Simulation summary

## TiSnSi2O8 (#156)
r2SCAN results
remark: doubtful: it includes the strain energy of another functional's geometry
energy of mixing from TiSi3O8 and TiSn3O8 in the P3m1 structure: -0.933 meV/atom